Simulation summary

With r²SCAN ΔSCF on r²SCAN+rVV10 geometries, we obtain for a surface Hf atom (bonded to 3 O and 4 F, and to O of the adsorbate; 2.1 Å below the adsorbate-free surface's top heavy atom) beside intact adsorbed CoCp(CO)2 on fluorinated monoclinic HfO2(-111), with 18.3 F per nm² (coverage 0.76 per nm²) (remark: its lab check passed, but had no case like this; the surface is metastable, as it has a lower form; its calibration, in a metal, may not carry over; a bond of the surface opens; less sure, as electrons probably drifted into a level that the hole pulls down; less sure for a transition metal in a compound) a Hf 4f7/2 core-level binding energy (CLBE, from the surface's pre-adsorption vacuum level, aligned to one measured peak) of 24.43 eV.